DFT results

SiO2(101) (α-cristobalite, 4.9 single silanols/nm²), band of the skeletal bend at Zr bonded to three Cl and two O (mixed with the torsion of OH bonded to Si; Hf-O stretch of OH bonded to Hf and Zr; one mode per cell) at the reacting site after the step Hf-O-H* + ZrCl4 → Hf-O-ZrCl3* + HCl (earlier: HfCl4 binds at O-H and loses Cl as HCl, then H2O replaces the grafted group's Cl with OH, releasing HCl (three times)), 1.6 nm² cell
functional: rev-vdW-DF2
remark: such values missed their lab check in r2SCAN+rVV10; the product may have lower forms
ω_harm: 522 cm^-1

2×1-reconstructed (100) face of silicon with one hydrogen atom chemisorbed on every dimer atom, band of the skeletal bend at CH bonded to two C and Ru (mixed with the antisymmetric Ru-C stretch of CH bonded to two C and Ru; 2 modes per cell) at the reacting site after the step Si-H* + RuCp2 → Si-Ru(C5H5)* + CpH, 1.2 nm² cell
functional: rev-vdW-DF2
remark: the product may have lower forms
mean harmonic wavenumber weighted by IR intensity: 566 cm^-1